We ran LDA on r2SCAN+rVV10 geometries on an O vacancy at the 180° domain wall on (100) in polar orthorhombic (Pca2₁) Hf₀.₅Zr₀.₅O₂ (cations ordered in alternating (001) layers, wall conserving the tetragonal pattern and polar-layer registry, q = +2 defect on a 4-coordinate O site, (0.25, 0.25, 0.25) in the paraelectric parent cell, one per 51 Å² of wall, switching path with O inside its cation tetrahedron throughout) (remark: not checked against measurements; depends on the cell's width) and found that its activation energy for motion of an equal area of pristine domain wall is 0.293 eV.
When Sc- and F-doped o-HfO₂ (Pca2₁), Sc on 3.12% of cation sites and F on 1.56% of anion sites (fully relaxed Hf₃₁ScO₆₃F supercell, one special quasi-random structure) is calculated with r²SCAN (remark: not checked against measurements), the lattice parameter a is 5.246 Å, the lattice constant b is 5.030 Å and the lattice constant c is 5.062 Å.
When CH₃C(O)CHC(CH₂)O* dissociation to CH₃C(O)CHCCH₂* + O* at the (321) surface of molybdenum is calculated with harmonic transition-state theory on rev-vdW-DF2 (remark: this method missed its lab check on barriers), the log10 of the forward rate constant in s⁻¹ at 200 °C is 6.6, the log10 of the forward rate constant in s⁻¹ at 300 °C is 7.8, the log10 of the forward rate constant in s⁻¹ at 400 °C is 8.7 and the log10 kb (s⁻¹ per site, unit coverages) at 300 °C is -4.0.
When the reaction O-H* + MoO2Cl2 → O-MoO2Cl* + HCl at a full inhibitor layer of trimethoxy(propyl)silane (bound by Si(nPr)(OMe)3 + H* → SiC5H13O2* + CH4O; 1.6 per nm²), less one molecule per cell, on a-Ta₂O₅ with an OH site density of 4.7 sites/nm² (in-plane cell area 1.27 nm²) is calculated with optB88-vdW//r2SCAN+rVV10 (remark: not checked against measurements; one patch of a glass that a learned potential made; the slab has a lower form), the overall reaction energy, separated reactants to separated products is -0.16 eV.
When orthorhombic (oIII, Pca2_1) HfO₂ with 1.56% of its oxygen sites left vacant without charge compensation ((001) film at -2% biaxial strain, Hf32O63 cell, uniform polarization reversal with the polar and spacer layers swapping roles) is calculated with HSE06 on r2SCAN+rVV10 geometries, the calculated band-gap energy (at the transition state) is 2.67 eV.
We ran B2GP-PLYP-D3(BJ)//ωB97X-D3(BJ) on the gas-phase dissociative ionization e⁻ + Co(CO)2(NO)(CNMe) → Co(CO)2(CNMe) + NO⁺ + 2 e⁻ (CNMe: methyl isocyanide) (remark: not checked against measurements; spin-contaminated) and found that its thermochemical reaction threshold ΔE(0 K) is 11.27 eV.
We ran ωB97X-D3(BJ) on the [HfCl₄···SiH₃OH]‡ transition state on the gas-phase pathway to Hf(OSiH₃)Cl₃ + HCl (singlet path; second reactant: a molecular model of a lone silanol, in its smallest model; surface modeled: silica) and found that its r_H–Cl (forming bond) is 1.43 Å and its Mayer bond order of the incipient H···Cl bond is 0.68.
We ran scalar-relativistic r2SCAN on an isolated pair of neutral Na and P atoms (lowest electronic state found, spin-unrestricted) and found that its excess of α over β electrons at an interatomic distance of 0.1 Å is 2, its excess of α over β electrons at an interatomic distance of 0.125 Å is 2, its excess of α over β electrons at an interatomic distance of 0.15 Å is 2, its excess of α over β electrons at an interatomic distance of 0.2 Å is 0.00, its excess of α over β electrons at an interatomic distance of 0.25 Å is 0.00 and its excess of α over β electrons at an interatomic distance of 0.3 Å is 0.00.
We ran a collision-limit estimate on ωB97M(2)//PBE0-D3(BJ) on the gas-phase reaction TaCl5(thf) → TaCl5 + THF (thf: tetrahydrofuran) (remark: not checked against measurements) and found that its maximum possible log10 k∞ at 200 °C, k∞ in s⁻¹ is 6.7, its maximum possible log10 k∞ at 300 °C, k∞ in s⁻¹ is 8.8 and its maximum possible log10 k∞ at 400 °C, k∞ in s⁻¹ is 10.2.
We ran r²SCAN on Si3Ge (P-4m2) with Ga on 4.17% of the Si sites (1.5×10²¹ cm⁻³) (ordered alloy, periodic array of neutral dopants, site beside 2 Si and 2 Ge, at the undoped r2SCAN lattice, site symmetry mm2, no spin-orbit coupling) (remark: not checked against measurements; another form is close in energy, and other methods may prefer it) and found that its valence-band shift ΔEv relative to the undoped crystal, aligned at the host cores is 0.202 eV, its Bloch character retained by the valence band edge is 94 %, its Ga contribution to the valence band maximum is 6.7 %, its shift of the conduction band minimum on doping, referenced to the host atomic cores is 0.111 eV, its unfolded spectral weight of the conduction band minimum is 98 % and its Ga-projected weight of the conduction-band edge is 2.7 %.
When the first transition state in the aqueous cleavage of the Al-N bond of [Al(OH)3-NH2]⁻ (a cluster model of AlN in an alkali) by H3PO4 (3 further explicit waters, etchant at 1 mol/L, a path on which the metal first binds the new group; at this point: Al-O forms) is calculated with ωB97M-V/SMD//B3LYP-D4, the WBI(Al–N_leaving) is 0.40, the q_IAO(central Al) is 1.52 e, the intrinsic atomic orbital (IAO) charge of the departing nitrogen is -0.81 e and the WBI(Al–O, forming) is 0.13.
We ran ωB97M-V/SMD//B3LYP-D4 on the fifth transition state in the aqueous cleavage of the Si-N bond of SiH(NH2)2-NHSiH3 (a cluster model of hydrogen-rich nitride or polysilazane) by acid hydrolysis with H3O⁺ (3 further explicit waters, etchant at 1 mol/L, associative path; at this point: 3 H transfers) and found that its WBI(Si–N_leaving) is 0.57, its q_IAO(central Si) is 1.50 e and its intrinsic atomic orbital (IAO) charge of the departing nitrogen is -1.12 e.
When B on the C site (BC) in cubic titanium carbide is calculated with r²SCAN (remark: not checked against measurements), the triply degenerate eigenvalue of the elastic dipole tensor (> 0 for dilatation of the crystal) is 3.9 eV.
When a shorted capacitor of tetragonal (P4mm) BaTiO3 (001) between Ag(001) electrodes (16 cation planes thick, ending in TiO2 below and BaO above, fcc Ag strained to fit the film, abrupt single-domain model, polarized toward the top interface) is calculated with LDA on r2SCAN+rVV10 geometries (remark: not checked against measurements; carriers spilled into the film in r2SCAN+rVV10, so barriers and fields reflect a pinned band edge, not the interface), the normal component of the electric field within the film (negative if directed against the polarisation) is 0.0 MV/cm.
When the reaction [C5H7O2]* + MoCl5 → Cl* + [C5H7O2]MoCl4* at a full inhibitor layer of acetylacetone (enol) (bound by Hacac → C5H7O2* + ½ H2; 2.7 per nm²) on clean W(110) surface (surface cell area 1.48 nm², p = 10 Pa) is calculated with transition-state theory on rev-vdW-DF2//r2SCAN+rVV10 (remark: not checked against measurements; a lower path may exist; from a constrained structure, not a true saddle; the top may be a constrained point on the way into the layer; with estimated vibrations), the Arrhenius activation energy of the reaction from the adsorbed state at 400 °C is 0.84 eV, the log10 of the rate constant from the adsorbed state in s⁻¹ at 400 °C is 7.3 and the log10 of the gross forward rate per site in s⁻¹ at 400 °C, not corrected for the reverse reaction is 0.9.
When TiO₂ in the rutile structure with Al on 2 of the Ti sites and 1 O site left vacant in 8 formula units (most stable configuration found, (001)-oriented film, +1% in-plane biaxial strain, Cm symmetry, axes of the ideal rutile cell, a ≤ b, monodomain, fixed strain, 0 K) is calculated with r2SCAN+rVV10 with PBEsol's Born charges and ε∞ (remark: this method missed its lab check; undoped rutile TiO2 comes out much too soft), the large-signal out-of-plane permittivity over ±1 MV/cm is 68.9, the through-thickness polarization induced by a 1 MV/cm field (polarity with the weaker response) is 5.74 μC cm⁻² and the dielectric energy storage density under 1 MV/cm perpendicular to the film for the stiffer field sign is 2.77 J/cm³.